Computed values

Mg4NiO4(OH)2 (P-3m1, trigonal)
functional: r2SCAN+U+rVV10
shear modulus: 66 GPa
Young's modulus: 163 GPa